DFT results

bare (100) face of TiN vs. amorphous HfO₂ with 6.7 OH per nm², initial uptake of tetrakis(dimethylamido)hafnium with no inhibitor, 10 Pa precursor partial pressure by transition-state theory on r²SCAN+rVV10 (no better than guessing on published processes) (remark: this method missed its lab check on sticking probabilities; first steps on ideal surfaces, not a film's selectivity; one patch of a glass that a learned potential made; this approach missed its lab check on selectivity; uptake on TiN(100) may be too high) -> log₁₀(r(TiN(100))/r(HfO₂)), T = 150 °C 0.0, log₁₀(r(TiN(100))/r(HfO₂)), T = 250 °C 0.0, log₁₀(r(TiN(100))/r(HfO₂)), T = 350 °C 0.0